## Ba6MoWO12 (R-3), -2% biaxial strain in the (10-10) plane
r2SCAN results
volume: 18.1 Å³ per atom

## VPd5As (#123)
PET-OMat-S (machine-learned potential) results
remark: without LO-TO splitting
top optical phonon: 244 cm⁻¹

## cobalt (#63), ferromagnetic
HSE12 results
calculated band gap: 0.00 eV
measured: Co (P63/mmc): band gap 0 eV (a metal, no gap)

## Ga2AlN3 (#8)
MACE-MPA-0 (machine-learned potential) results
energy of formation: -0.84 eV per atom

## CrMoN2 (P4/mmm)
r2SCAN results
remark: doubtful
density of states within about 0.2 eV of the Fermi level: 0.487 states/eV per atom
mean Fermi velocity: 4.491 10⁵ m/s
spin polarisation near the Fermi level: -14.39 %
largest spin moment on one atom: 2.700 μB

## BeHgSiSe4 (#82), keeping the BeHgGeSe4 lattice
HSE06 results
calculated band gap: 2.10 eV

## Eu2YAl6Ge6 (#162)
PBEsol results
density of states within about 0.4 eV of the Fermi level: 0.924 states/eV per atom
spin polarisation near the Fermi level: 78.72 %
largest spin moment on one atom: 6.513 μB

## Sc2PtAl4Sn2 (#139)
TPSS results
remark: doubtful: it includes the strain energy of another functional's geometry
energy of formation: -0.59 eV per atom

## 8H-silicon carbide, -0.8% (11-20) biaxial strain
HSE06 results
strain normal to the (11-20) plane: 0.278 %

## Pb2SBr2 (#166)
GW (G₀W₀@HSE06) results
calculated smallest direct gap: 2.465 eV

## La2Pd4Al3Si (#115)
r2SCAN+SOC results
volume: 19.4 Å³ per atom

## NpSi (#11), +3% (100) biaxial strain
PBEsol results
strain normal to the (100) plane: -1.967 %

## Sr3AsClBr2 (#123), -0.5% (001) biaxial strain
LAK results
hole mass (harmonic mean over directions): 0.450 m_e
energy relative to the unstrained cell: 0.672 meV/atom
mean in-plane stress, positive in tension: -0.484 GPa

## WRuCu (#107)
MACE-MPA-0 (machine-learned potential) results
remark: without LO-TO splitting
top optical phonon: 204 cm⁻¹

## Li8Cu (#12), keeping the Ag8Cu lattice
PBEsol results
density of states within about 0.2 eV of the Fermi level: 0.430 states/eV per atom

## RuCo3Si8 (#65)
PBEsol results
volume: 13.1 Å³ per atom

## Zr3NbAl2C2 (#156)
PBEsol results
bulk modulus: 144 GPa

## Ba2SnO2Te2 (#11)
PBEsol results
onset of strong absorption (10 per μm): 2.309 eV
reflectance at 589 nm: 24.75 %
refractive index at 589 nm: 2.928
extinction coefficient at 589 nm: 0.369
refractive index at 193 nm: 1.483
extinction coefficient at 193 nm: 1.510

## C8H10N2 (P21/c), at 8 GPa
rVV10 results
remark: doubtful
mean electron mass: 1.34 electron masses

## AgLiIn2Te4 (#82)
r2SCAN0 results
calculated smallest direct gap: 2.468 eV

## CuCo2Ni (#119)
PBEsol results
bulk modulus: 217 GPa

## SnSb3 (#139)
WC results
remark: doubtful: it includes the strain energy of another functional's geometry
energy of formation: 0.00 eV per atom

## Pt2PdTeSe5 (Cm)
WC results
remark: doubtful
density of states within about 0.2 eV of the Fermi level: 0.319 states/eV per atom

## ordered MoS0.75Se0.25Te (#156), +1.5% (0001) biaxial strain
r2SCAN+rVV10 results
mean in-plane stress, positive in tension: 2.782 GPa

## TiAg2Al (#123)
RPA@PBEsol results
remark: doubtful: it includes the strain energy of another functional's geometry
energy of formation: -0.03 eV per atom

## UIrSi (#62)
LDA results
density of states within about 0.4 eV of the Fermi level: 1.826 states/eV per atom
spin polarisation near the Fermi level: 36.88 %
largest spin moment on one atom: 0.891 μB

## ordered Pd2AgZn0.5Cd0.5 (#123)
PBEsol results
volume: 15.4 Å³ per atom

## NbGe (#71)
BEEF-vdW results
density of states within about 0.2 eV of the Fermi level: 0.301 states/eV per atom
mean Fermi velocity: 3.271 10⁵ m/s

## PtNi9 (#187), without spin polarization
BEEF-vdW results
remark: doubtful: it includes the strain energy of another functional's geometry
energy relative to the ferromagnetic start: 70.02 meV per Ni atom

## ZrV3C2N2 (#187)
PBEsol results
volume: 9.7 Å³ per atom

## TlNa2Bi (#59)
r2SCAN results
volume: 28.1 Å³ per atom

## VCu2 (#71)
PBEsol results
energy of formation: 0.11 eV per atom